Calculated properties

| Compound | Symmetry | Functional | Electron DOS effective mass [m0] | Effective density of states for electrons at T = 300 K [cm^-3] | gap to the next-higher conduction band [eV] | Hole mass [m0] | Hole DOS mass mdh [m0] | Effective DOS Nv (T = 300 K) [cm^-3] |
|---|---|---|---|---|---|---|---|---|
| Na2BrCl | R-3m | r2SCAN | 0.37 | 5.7e+18 | 1.88 | 2.5 | 5.9 | 3.6e+20 |